Simulation summary

compound, symmetry, system, method, result
hexagonal ordered Hf0.5Zr0.5, P-6m2, +1% (0001) biaxial strain, DFT (r2SCAN), N(E) within ~0.2 eV of EF 0.751 states/eV per atom; Fermi velocity averaged over the Fermi surface 3.744 10⁵ m/s
WPtSe4, P2/m, -, rVV10, N(E) within ~0.2 eV of EF 0.558 states/eV per atom